DFT results

Calculations on Hf substituting for Ti (site 1 of 2) in D024 TiPd$_{3}$ in P6$_{3}$/mmc (substitution level 1/12) with SevenNet-l3i5 (machine-learned potential) yield a substitution energy of -0.74 eV.

Calculations on monoclinic Co$_{4}$NiCu$_{2}$ in C2/m with PET-OMat-S (machine-learned potential) yield a S-wave velocity of the polycrystalline material of 2.950 km/s and a Debye temperature derived from elastic moduli of 439.8 K.

Calculations on the cubic KAt (110) surface in Fm-3m (12.7 Å thick film) with HSE06 yield an electron affinity (EA) of 2.09 eV.

With r2SCAN, we obtain for the tetragonal Hf$_{8}$Al (001) surface in I4/mmm (8.5 Å thick film) a computed VBM–CBM gap of 0.00 eV.

Calculations on rhombohedral Co$_{3}$AgCu$_{3}$ in R3m with r2SCAN yield a length of lattice vector a of 2.577 Å, a c lattice constant of 44.19 Å, a ρ of 9.320 g/cm³, an average nearest-neighbor distance of 2.505 Å and a smallest interatomic separation of 2.462 Å.

Calculations on rhombohedral Sc$_{2}$Hf$_{2}$Co$_{3}$ in R-3m with r2SCAN+rVV10 yield an enthalpy of formation of -0.20 eV atom⁻¹.

Calculations on Pt2Ga2Al in P-3m1 with PBEsol yield a N(E) within ~0.4 eV of E$_{F}$ of 0.202 states/eV per atom.

Calculations on the cubic MgLaAgIn (110) surface in F-43m (7.7 Å thick film) with PBEsol yield a N(E) within ~0.2 eV of E$_{F}$ of 0.589 states/eV per atom.

With rVV10, we obtain for W substituting for Bi (next to 3 S) in Bi3Te2S in P-3m1 (16.7% W) (remark: doubtful: the moment doesn't fit the electron count, so bands are partly filled on this k-mesh) a computed energy gap between occupied and unoccupied states of 0.000 eV.

Calculations on Sn substituting for Bi in tetragonal YZrBi in I4/mmm (substitution level 1/10) with LDA (remark: doubtful: it includes the strain energy of another functional's geometry) yield a substitution energy of 0.04 eV.

With HSE06, we obtain for the orthorhombic BaSrCdAs$_{2}$ (110) surface in Cmc2$_{1}$ (8.7 Å thick film) a computed VBM–CBM gap of 1.25 eV.

With RS-DDH, we obtain for a neutral Al-on-In antisite (site 2 of 2) in orthorhombic In$_{3}$Ga$_{3}$Al$_{2}$P$_{8}$ in Pmm2 (simulation box of 64 atoms) a computed maximum bandgap in the neighbourhood of the Fermi energy of 2.098 eV and a computed energy gap between occupied and unoccupied states of 2.098 eV.